DFT results

Task: estimate the PBE+U result for Ca<sub>3</sub>FeGe<sub>2</sub>O<sub>8</sub> (C2/c, monoclinic).
Answer: net magnetization 0.29 Bohr magnetons per atom